Compound & System & Functional & Remark & Initial-state As 3d binding-energy shift with respect to the pristine crystal [eV] \\
\hline
CuAu-type InGaAs$_2$ & iridium atom occupying a gallium lattice site, In and Ga in alternate (001) planes (the real alloy is mostly random), charge +2, atom: As with 1 Ir at 2.37 Å, 1 Ga at 2.56 Å and 2 In at 2.70 Å, 2.4 Å from the defect & r2SCAN ΔSCF & such values missed their lab check; one k-point can split like atoms by about 0.3 eV & 0.88 \\